WS2, free-standing 2D crystal, ε_biax = -0.5% in plane by r2SCAN meta-GGA -> calculated band gap 2.0 eV
AgCuC4N6 (Amm2), +2% equibiaxial strain in (001) by DFT (PBEsol) -> volume 14 Å³ per atom
BiSe2 (C2/m) by HSEsol -> calculated smallest direct gap 1.243 eV
CrRaS2 (P4/nmm), +1.5% equibiaxial strain in (001) by r2SCAN meta-GGA -> density of states within about 0.2 eV of the Fermi level 0.202 states/eV per atom, spin polarisation near the Fermi level 100 %, largest spin moment on one atom 3.534 μB, orbital moment of the most magnetic element -0.022 μB, energy relative to the unstrained cell 5.284 meV/atom, mean in-plane stress, positive in tension 2.115 GPa
PbPd7Sb2 (Fmmm) by DFT-LDA -> volume 17 Å³ per atom
AlCrY2O6 (P4/mmm) by AM05 (remark: not the ground state) -> volume 10 Å³ per atom
Al2In4PSb5 (P3m1) by r2SCAN meta-GGA -> formation energy -0.2 eV per atom
AlLiSiS4 (I-4) by MS0 -> formation energy -1.2 eV per atom
SrAu3Sn (P4/nmm) by SevenNet-0 (machine-learned potential) -> volume 25 Å³ per atom
Ni4Ti3Ge4 (Immm), +1% equibiaxial strain in (001) by PET-OMat-S (machine-learned potential) -> energy relative to the unstrained cell 2.323 meV/atom, mean in-plane stress, positive in tension 2.636 GPa
CdHg2STe2 (I-4m2) by Stillinger-Weber (force field) -> volume 31 Å³ per atom
Pb3Ge2O7 (R-3c) by DFT (PBEsol) (remark: without LO-TO splitting) -> highest zone-center phonon frequency 777 cm⁻¹
Na2SrSiTe4 (I222) by HSE06 hybrid DFT -> calculated band gap 1.9 eV
NiCoRuV (Pmmm), same cell size and shape as VRuCoPt by DFT (PBEsol) -> net magnetic moment 0.3 μB per atom
ZrCaSeO6 (P312) by r2SCAN meta-GGA -> formation energy -2.3 eV per atom
Ag2Ba3Sb4 (C2/m) by HISS -> volume 33 Å³ per atom
ScGeBiTe4, sheet, +1.5% biaxial strain in its plane by PET-MAD-S 1.6 (machine-learned potential) -> energy relative to the unstrained cell 2.885 meV/atom, mean in-plane stress, positive in tension 1.333 N/m
NiPd5Co4 (P2/m) by r2SCAN meta-GGA -> net magnetic moment 1.1 μB per atom
211 MAX phase AlTa2C, P = 15 GPa by HSE12s+SOC -> volume 13 Å³ per atom
ordered IrNiCuAl0.5Ga2.5 (I4mm), P = 16 GPa by r2SCAN meta-GGA -> volume 12 Å³ per atom
Ni7Mg (Fm-3m), +1% biaxial strain in the (001) plane by DFT (PBEsol) -> density of states within about 0.2 eV of the Fermi level 1.275 states/eV per atom, spin polarisation near the Fermi level -63.56 %, largest spin moment on one atom 0.447 μB, magnetocrystalline anisotropy (positive for an easy axis) 0.005 meV/atom, magnetocrystalline anisotropy per volume (positive for an easy axis) 0.074 MJ/m³, orbital moment of the most magnetic element 0.034 μB
chalcopyrite GaCuS2, +0.75% axial strain in the [100] direction by HSE06 hybrid DFT -> calculated band gap 2.2 eV [observed: unstrained GaCuS2 (I-42d): band gap = 2.43 eV]
GaCr6P (Pm-3) by r2SCAN meta-GGA -> density of states within about 0.2 eV of the Fermi level 0.626 states/eV per atom, shear modulus (Hill average) 151.8 GPa, Young's modulus (Hill average) 380.4 GPa, elastic constant C11 486.1 GPa, elastic constant C12 141.7 GPa, elastic constant C44 139.5 GPa
ZrCdF6 (P-31c), -1% equibiaxial strain in (0001) by PET-MAD-S 1.6 (machine-learned potential) -> volume 15 Å³ per atom